1. potassium sodium bismuth chloride K2NaBiCl6 (Fm-3m): HSEsol theoretical minimum vertical gap between the valence and conduction bands 4.82 eV, theoretical density 2.85 g/cm3, formation energy ΔE_cp relative to the most competing phases 65 meV/atom
2. RbGaH2 (Pnma): hybrid DFT (HSE06) theoretical minimum vertical gap between the valence and conduction bands 2.20 eV